Q: What does r2SCAN+D3(BJ)-ATM give for Pd substituting for Bi (5-fold site) in HP-Bi2O3 (dopant: Pd, 12.5%)?
A: The net spin magnetic moment per cell is 1 μ_B and the maximum local spin moment is 0.507 μ_B.